{"formula": "gaseous MoO(OH)Br2Cl", "xc": "ωB97X-D3(BJ)", "dipole moment μ [D]": 1.99}
{"formula": "an isolated pair of neutral Cr and Sn atoms", "case": "lowest electronic state found, positive if the Sn end is positive", "xc": "scalar-relativistic r²SCAN", "dipole moment at a separation of 0.7 Å [D]": -2.27, "dipole moment at a separation of 0.8 Å [D]": -2.43, "dipole moment at a separation of 0.9 Å [D]": -3.20, "dipole moment at a separation of 1 Å [D]": -4.45, "dipole moment at a separation of 1.1 Å [D]": -4.26, "dipole moment at a separation of 1.2 Å [D]": -1.91}
{"formula": "single gas-phase pair of neutral Cr and Se atoms", "case": "most stable electronic state found, plus sign indicates excess positive charge on the Se side", "xc": "scalar-relativistic r²SCAN", "dipole moment at a separation of 0.25 Å [D]": 0.26, "dipole moment at a separation of 0.3 Å [D]": 0.64, "dipole moment at a separation of 0.35 Å [D]": 2.06, "dipole moment at a separation of 0.4 Å [D]": -0.05, "dipole moment at a separation of 0.45 Å [D]": 0.20, "dipole moment at a separation of 0.5 Å [D]": 0.63}
{"formula": "gaseous Ir(MeCp)(SiH3)2", "xc": "ωB97X-D3(BJ)", "dipole moment μ [D]": 5.28}